Ca5InAl2 (space group I4/mcm), (001) surface, ending in half a plane of In over 2 Ca | r2SCAN meta-GGA | surface energy 0.6 J/m²
(10-11)-oriented Co2AuGe4 surface (space group R-3m, rhombohedral), Ge-terminated, with Ge and Co beneath | r2SCAN meta-GGA | tensile surface stress averaged over directions -0.5 N/m
HgCd2S3 (space group Cmc21, orthorhombic), S_Cd center, at the defect's most favorable μ limit | r2SCAN+rVV10 with HSE06 band edges (remark: further charges may be stable) | formation energy with Fermi level at valence band top (charge +3) 0.99 eV | formation energy with Fermi level at valence band top (charge +2) 0.75 eV | formation energy with Fermi level at valence band top (charge +1) 1.09 eV | formation energy with Fermi level at valence band top (charge 0) 1.79 eV
MgCoBO4 (space group Pnma, orthorhombic), Pr_Mg center | r2SCAN with HSE06 band edges (remark: 4f levels left out) | transition level above valence band (+1/0) 3.27 eV | transition level below conduction band (+1/0) 1.14 eV
Ba(ClO3)2·H2O (space group C2/c, monoclinic), Li_i center, chemical potentials set by the host's decomposition products | r2SCAN with HSE06 band edges (remark: further charges may be stable) | formation energy with Fermi level in mid gap 1.44 eV
Gd3RuO7 (space group Cmc21, orthorhombic) | r2SCAN meta-GGA | net moment 0.6 μB per atom
(100)-oriented Sc3RuZn2 surface (space group P4/mmm, tetragonal), terminated by a half layer of Sc, with RuZn2 beneath | r2SCAN meta-GGA | tensile surface stress averaged over directions 1.9 N/m
zinc-blende SiGe (space group F-43m), Sb on Si's site next to a vacancy of Ge, an ordered alloy | HSE06 hybrid DFT (remark: Sb_Si–v_Ge(0) can rearrange into a lower defect; Sb_Si–v_Ge can rearrange into a lower defect; shallow levels aren't counted) | highest stable charge 0 e
Cd2ZnS3 (space group Imm2, orthorhombic), Ni_Zn center | r2SCAN with HSE06 band edges | emission width at 300 K (electron capture at charge +1) 0.32 eV
Sr2Si2Se5 (space group P21/c, monoclinic), F_Se center, on the 4e position, fractional coordinates 0.33, 0.51, 0.29 | r2SCAN+rVV10 with HSE06 band edges | transition level above valence band (+1/-1) 2.01 eV | transition level below conduction band (+1/-1) 0.84 eV
Ca3MgO4 (space group Cmmm, orthorhombic), H_i center | DD-RSH-CAM | transition level above valence band (+1/-1) 5.02 eV | transition level below conduction band (+1/-1) 2.29 eV
CsSmSiS4 (space group P212121, orthorhombic), V_Si center | HSE06 hybrid DFT (remark: 4f levels left out) | transition level above valence band (+2/0) 1.24 eV | transition level below conduction band (+2/0) 2.58 eV | transition level above valence band (0/-2) 2.33 eV | transition level below conduction band (0/-2) 1.49 eV | transition level above valence band (-2/-4) 3.38 eV | transition level below conduction band (-2/-4) 0.44 eV
InSiSe3 (space group P-31m, trigonal), Br_Se center, at the defect's most favorable μ limit | r2SCAN+rVV10 with HSE06 band edges (remark: further charges may be stable) | formation energy with Fermi level at valence band top (charge +1) -0.63 eV | formation energy with Fermi level at valence band top (charge -1) 2.92 eV
(10-10)-oriented Zr5Pb3Sb surface (space group P63/mcm, hexagonal), Pb-terminated, with Zr beneath | r2SCAN meta-GGA | work function 4.3 eV
Li4Ca(BO3)2 (space group Pnnm, orthorhombic), La_Ca center | HSE06 hybrid DFT (remark: further charges may be stable) | transition level above valence band (+1/-1) 5.77 eV | transition level below conduction band (+1/-1) 0.91 eV
ZrSiO4 (space group I41/amd), N on O's site next to N on O's site | HSE06 hybrid DFT (remark: N_O–N_O(+4) may not be converged; the host may rearrange around N_O–N_O(+4); N_O(+5) can rearrange into a lower defect; N_O(+5) may not be converged; the host may rearrange around N_O(+5)) | binding energy (positive if they attract) (Fermi level at the valence band's top) -2.70 eV